the Cu4 Sn4 Th3 (110) surface in No. 71 was studied in r2SCAN (remark: on (110), nearest to Sn and Th), where its r2SCAN activation energy for dissociation of adsorbed NH3 equals 0.99 eV and its transition-state (TS) energy for NH3 splitting at the r2SCAN level equals -0.12 eV.
Within r2SCAN, the Cu1 Ge2 Hf1 (112) surface in No. 129 (remark: on (112), nearest to Cu and Hf) is found to have a r2SCAN activation energy for dissociation of adsorbed NH3 of 0.94 eV, a transition-state (TS) energy for NH3 splitting at the r2SCAN level of -0.46 eV and a r2SCAN dissociative adsorption energy of NH3 (adjacent fragments) of -1.57 eV.
Within r2SCAN, the Al2 Gd1 Ni1 (130) surface in No. 63 is found to have a r2SCAN activation energy for dissociation of adsorbed NH3 of 0.86 eV, a r2SCAN E_act for surface dissociation of NH3 (gas-phase initial state) of 0.00 eV, a r2SCAN dissociative adsorption energy of NH3 (adjacent fragments) of -1.92 eV, a transition-state (TS) energy for NH3 splitting at the r2SCAN level of -0.15 eV and a r2SCAN energy change on adsorption of NH3 without dissociation of -1.01 eV.